Q: What does AM05 give for aluminum substituting for tin (Al(Sn)) in SnMg2GeO6 [R3, No. 146] (1 in 4)?
A: The computed widest gap near the Fermi level is 3.142 eV and the computed gap between filled and empty levels is 0.000 eV.

Q: What does PBE+D3(BJ) give for Si substituting for Al in MgInAlO4 [R3m] (1 in 4) (remark: doubtful: it includes the strain energy of another functional's geometry)?
A: The substitution energy is 2.54 eV.

Task: estimate the PBEsol result for TiCrO4 [Pmn21].
Answer: volume 10.7 Å³ per atom

Task: estimate the r2SCAN+D3(BJ) result for Mo4Se7S [R3m].
Answer: lattice constant a 6.575 Å, lattice constant c 19.37 Å, density 6.654 g/cm³, mean distance to the nearest neighbour 2.483 Å and mean spacing of the layers 6.457 Å

Task: estimate the PBE result for a (11-20)-oriented NbTaC surface [P3m1, No. 156] (7.8 Å film).
Answer: mean distance to the nearest neighbour 2.125 Å, distance between the film's outermost nuclei 6.124 Å and shortest distance between two atoms 2.090 Å

Task: estimate the LDA result for indium substituting for tin (In(Sn)) in a sheet of SnSb2Te4 (1 in 4) (remark: doubtful).
Answer: substitution energy 0.28 eV

Task: estimate the PBEsol result for a (100)-oriented D022 Ni3V surface [I4/mmm, No. 139] (3.5 Å film).
Answer: mean distance to the nearest neighbour 2.337 Å, distance between the film's outermost nuclei 1.793 Å and shortest distance between two atoms 2.310 Å

Q: What does PBE give for Nb4CN4 [I4/m, No. 87]?
A: The density of states within about 0.4 eV of the Fermi level is 0.233 states/eV per atom and the energy of mixing from Nb4N5 and Nb4C5 in the I4/m structure is -3.389 meV/atom.

Q: What does PW91 give for the (010) surface of TiPdSi2 [P21/m] (5.3 Å film)?
A: The density of states within about 0.2 eV of the Fermi level is 0.688 states/eV per atom.

Task: estimate the rVV10 result for a two-dimensional (2D) nanosheet of ordered HfS1.5Se0.5 [Cm, No. 8] (1 layer).
Answer: hole mass (harmonic mean over directions) 0.219 m_e

Q: What does HSE06@PBE give for a two-dimensional (2D) nanosheet of ordered In0.5Al0.5Se?
A: The computed band gap is 2.56 eV.

Q: What does LDA give for In substituting for Sn in Au5Sn [R32] (1 in 4) (remark: doubtful)?
A: The density of states within about 0.4 eV of the Fermi level is 0.287 states/eV per atom.

Task: estimate the vdW-DF result for hafnium substituting for yttrium (Hf(Y)) in C15 Ir2Y [Fd-3m, No. 227] (1 in 8).
Answer: density of states within about 0.4 eV of the Fermi level 0.735 states/eV per atom

Task: estimate the r2SCAN result for silicon substituting for phosphorus (Si(P)) (next to 1 Al and 3 In) in Al4In2P3As3 [Cm, No. 8] (16.7% Si).
Answer: lattice constant a 13.43 Å, lattice constant b 4.008 Å, lattice constant c 11.61 Å, mean distance from the doped site to its 4 nearest neighbours 2.522 Å and change in volume per atom 0.747 %

Task: estimate the r2SCAN result for a sheet of FeS [P4/nmm] (5 layers) (remark: doubtful).
Answer: density of states within about 0.2 eV of the Fermi level 0.481 states/eV per atom

Task: estimate the PBE result for the (001) facet of magnesium tantalate (MgTa2O6) [P4_2/mnm, No. 136] (18.4 Å film).
Answer: electron affinity 4.86 eV